Simulation summary

[DFT (LDA)] 3C-SiC in F-43m, #216 (remark: doubtful: it includes the strain energy of another functional's geometry): ΔE_f = -0.3 eV atom⁻¹ [experiment: formation enthalpy -65.3 kJ/mol (cubic, beta, 298.15 K)]
[PET-OMAD-S (machine-learned potential)] Ga2PSb in P-4m2, #115, neutral Ga antisite on the Sb site (Ga_Sb), +1% biaxial (001) strain, 32-atom supercell, elemental reference states: energy of formation = 1.2 eV